Computed values

| compound | space group | theory | result |
|---|---|---|---|
| Chevrel-phase TbMo6S8 | - | r²SCAN | average volume of terbium atoms by Bader partitioning 17.0 Å^3; average volume of molybdenum atoms by Bader partitioning 13.2 Å^3; average volume of sulfur atoms by Bader partitioning 22.1 Å^3 |
| Ge2ON2 | Imm2 | r²SCAN | average volume of germanium atoms by Bader partitioning 8.6 Å^3; average volume of oxygen atoms by Bader partitioning 17.2 Å^3; average volume of nitrogen atoms by Bader partitioning 17.0 Å^3 |
| Tl3CuBr9 | Cc | r2SCAN+U+rVV10 | average volume of thallium atoms by Bader partitioning 25.9 Å^3; average volume of copper atoms by Bader partitioning 13.4 Å^3; average volume of bromine atoms by Bader partitioning 36.8 Å^3 |
| TiMoB4 | Immm | r²SCAN | average volume of titanium atoms by Bader partitioning 8.1 Å^3; average volume of molybdenum atoms by Bader partitioning 11.9 Å^3; average volume of boron atoms by Bader partitioning 7.9 Å^3 |